Calculated properties

Compound & Case & Functional & Remark & Distance from Au to its nearest atom [Å] \\
\hline
extra Au atom in organosilicate glass (SiCOH) with CH2 as a quarter of its bridges & charge +2, mean over cells' lowest sites & r2SCAN & this method missed its lab check; the glass is a bond-switching model; charge or spin leaves the guest in some cells & 2.00 \\